Calculated properties

crystal, system, functional, remark, result
otherwise H-covered Si(110), "band of the bend of SiH bonded to three Si (4 modes per cell) beside the reacting site before the step AsH3(g) → AsH2* + H* (at two bonded surface atoms (bare Ge and bare Ge)), 1.3 nm² cell", r2SCAN+rVV10, -, harmonic vibrational frequency of the band's lowest mode 618 cm^-1; maximum harmonic wavenumber among the band's modes 635 cm^-1
α-quartz SiO2(10-10) with 7.6 vicinal silanols per nm², "band of the Si-O stretch of OH bonded to Si (the higher in wavenumber of 2 such; 3 modes per cell) at the reacting site before the step O-H* + HfCl4 → O-HfCl3* + HCl, computational cell 1.3 nm² in area", r2SCAN+rVV10, such values missed their lab check in r2SCAN+rVV10, harmonic vibrational frequency of the band's lowest mode 956 cm^-1; maximum harmonic wavenumber among the band's modes 977 cm^-1
bare Mo(110), "band of the umbrella of CH3 bonded to Mo and Si (mixed with the antisymmetric deformation of CH3 bonded to Mo and Si; 2 modes per cell) at the reacting site before the step F* + SiMe3* → SiMe3F (earlier: SiMe3F dissociates at its bond to F), 1.1 nm² cell", r2SCAN+rVV10, such values missed their lab check in r2SCAN+rVV10, harmonic vibrational frequency of the band's lowest mode 1323 cm^-1; maximum harmonic wavenumber among the band's modes 1342 cm^-1
(001) facet of monoclinic HfO2 hydroxylated to 7.6 bridging OH sites per nm², "band of the bend of OH bonded to two Hf (the 2nd highest in wavenumber of 4 such; 2 modes per cell) at the reacting site before the step O-H* + (O)2HfCl2* → (O)3HfCl* + HCl (earlier: HfCl4 binds at O-H and loses Cl as HCl, then the grafted group loses Cl as HCl to another O-H; one surface proton had also moved), computational cell 1.1 nm² in area", r2SCAN+rVV10, such values missed their lab check in r2SCAN+rVV10, harmonic vibrational frequency of the band's lowest mode 773 cm^-1; maximum harmonic wavenumber among the band's modes 789 cm^-1
"fluorinated wurtzite ZnO(10-10), with 11.9 F per nm²", "band of the antisymmetric Zn-O stretch of O bonded to four Zn (8 modes per cell), computational cell 1.3 nm² in area", r2SCAN+rVV10, such values missed their lab check in r2SCAN+rVV10, "harmonic vibrational frequency of the band's lowest mode 515 cm^-1; maximum harmonic wavenumber among the band's modes 559 cm^-1; harmonic vibrational wavenumber for light polarised along the surface normal 558 cm^-1; infrared absorption wavenumber (harmonic approx., in-plane field) 516 cm^-1"
β-Si3N4(0001) covered with OH (6.0 nm⁻²) and NH (6.0 nm⁻²), "band of the bend of OH bonded to Si (3 modes per cell) at the reacting site before the step O-H* + HfCl4 → O-HfCl3* + HCl, computational cell 1.5 nm² in area", r2SCAN+rVV10, such values missed their lab check in r2SCAN+rVV10, "harmonic vibrational frequency of the band's lowest mode 982 cm^-1; maximum harmonic wavenumber among the band's modes 1002 cm^-1; harmonic vibrational wavenumber for light polarised along the surface normal 998 cm^-1; infrared absorption wavenumber (harmonic approx., in-plane field) 986 cm^-1"
bare Ir(111), "band of the bend of CH bonded to two C, Ir and Pt (mixed with the rock of CH2 bonded to C and Ir; the 5th highest in wavenumber of 5 such; 3 modes per cell) at the reacting site after the step Pt(MeCp)Me3 → C9H15Pt* + H* (Pt(MeCp)Me3 dissociates at a C-H bond of the ring's methyl), 1.0 nm² cell", r2SCAN+rVV10, such values missed their lab check in r2SCAN+rVV10; the product may have lower forms, harmonic vibrational frequency of the band's lowest mode 759 cm^-1; maximum harmonic wavenumber among the band's modes 796 cm^-1
bare ruthenium (0001) substrate, "band of the skeletal bend at CH bonded to two C and Ru (mixed with the Ru-C stretch of CH bonded to two C and Ru; the lower in wavenumber of 2 such; 2 modes per cell) at the reacting site before the step C5H5* + H* → CpH (earlier: CpH dissociates at a bond to H), computational cell 1.0 nm² in area", r2SCAN+rVV10, such values missed their lab check in r2SCAN+rVV10, harmonic vibrational frequency of the band's lowest mode 598 cm^-1; maximum harmonic wavenumber among the band's modes 613 cm^-1
"hydroxylated α-Al2O3(0001), with 15.3 bridging OH per nm²", "band of the rock of CH3 bonded to Si (4 modes per cell) at the reacting site after the step O-H* + SiMe2(NMe2)2 → O-SiMe2(NMe2)* + HNMe2, 1.4 nm² cell", r2SCAN+rVV10, such values missed their lab check in r2SCAN+rVV10; the product may have lower forms, "harmonic vibrational frequency of the band's lowest mode 744 cm^-1; maximum harmonic wavenumber among the band's modes 834 cm^-1; harmonic vibrational wavenumber for light polarised along the surface normal 812 cm^-1; infrared absorption wavenumber (harmonic approx., in-plane field) 802 cm^-1"